- TiP (titanium phosphide) in Fm-3m: MACE-MPA-0 (machine-learned potential) longitudinal speed of sound in a polycrystal 7.296 km/s, transverse speed of sound in a polycrystal 4.522 km/s, elastic Debye temperature 602.4 K
- YBO2Se in Cmc2_1, [010] axis strained by +2.4%, remaining dimensions unchanged: AM05 (remark: doubtful) hole mass (harmonic mean over directions) 0.697 m_e